First-principles data

According to r2SCAN, Al4Pt3Ni3Co2 in Pc, #7 (periodic 2/2 multilayer) has a net magnetization of 0.31 Bohr magnetons per atom.
According to r2SCAN, MnVNbZr in Pmma, #51 (periodic 2/2 multilayer) has a N(E) within ~0.4 eV of EF of 0.915 states/eV per atom.